Task: estimate the scalar-relativistic LDA result for a free pair of neutral osmium and iridium atoms (energy: CM frame, scattering: classical, potential: repulsive part, state: lowest found) (remark: not checked against measurements).
Answer: momentum transfer cross-section σmt at a collision energy of 100 eV 5.12 Å², momentum transfer cross-section σmt at a collision energy of 300 eV 3.59 Å², momentum transfer cross-section σmt at a collision energy of 1000 eV 2.20 Å² and momentum transfer cross-section σmt at a collision energy of 3000 eV 1.30 Å²